DFT results

- W in place of one Rh atom 1.2 Å below the Rh(110) surface: rev-vdW-DF2 signed vertical distance of W above the clean slab's top atoms -1.15 Å, W displacement from the ideal lattice site 0.05 Å, shortest d(W–Rh) 2.58 Å, partial charge on W from Bader analysis 1.07 e, maximum host-atom displacement 0.06 Å
- W_Si in CoSi<sub>2</sub>(111) (Si termination, depth 6.1 Å): rev-vdW-DF2 signed vertical distance of W above the clean slab's top atoms -6.06 Å, W displacement from the ideal lattice site 0.03 Å, shortest d(W–Co) 2.33 Å, shortest d(W–Si) 2.69 Å, partial charge on W from Bader analysis 0.73 e, maximum host-atom displacement 0.13 Å
- W_Rh in RhAl(110) (Al/Rh-terminated, site depth 2.3 Å): rev-vdW-DF2 signed vertical distance of W above the clean slab's top atoms -1.93 Å, W displacement from the ideal lattice site 0.33 Å, shortest d(W–Rh) 2.64 Å, shortest d(W–Al) 2.67 Å, partial charge on W from Bader analysis -0.83 e, maximum host-atom displacement 0.30 Å
- Si-terminated C54-TiSi<sub>2</sub>(111) with one Ti atom 1.8 Å below the surface replaced by W, shortest axis a, longest axis c: rev-vdW-DF2 (remark: the clean surface is partly reconstructed) signed vertical distance of W above the clean slab's top atoms -1.93 Å, W displacement from the ideal lattice site 0.18 Å, shortest d(W–Si) 2.55 Å, partial charge on W from Bader analysis 0.14 e, maximum host-atom displacement 0.22 Å
- W in place of one Al atom 1.1 Å below the Al-terminated Al3Ti(110) surface: rev-vdW-DF2 signed vertical distance of W above the clean slab's top atoms -1.33 Å, W displacement from the ideal lattice site 0.22 Å, shortest d(W–Ti) 2.71 Å, shortest d(W–Al) 2.78 Å, partial charge on W from Bader analysis -1.66 e, maximum host-atom displacement 0.12 Å
- W in place of one Mo atom 1.4 Å below the Mo(100) surface: rev-vdW-DF2 signed vertical distance of W above the clean slab's top atoms -1.44 Å, W displacement from the ideal lattice site 0.04 Å, shortest d(W–Mo) 2.52 Å, partial charge on W from Bader analysis -0.06 e, maximum host-atom displacement 0.31 Å